Within DFT (r2SCAN), intermetallic La3NiGa (C2/m, No. 12) is found to have an energy of formation of -0.38 eV per atom.